| compound | symmetry | theory | minimum optical phonon frequency ω$_{min}$ at the Γ point (imaginary modes negative) [cm^-1] |
|---|---|---|---|
| Sr$_2$SH$_2$ | P$\bar{3}$m1, no. 164 | PET-MAD-S 1.6 (machine-learned potential) | 105.0 |
| Ti$_2$Al$_2$O$_7$ | C2/c, no. 15 | rigid-ion Morse (force field) | 90.73 |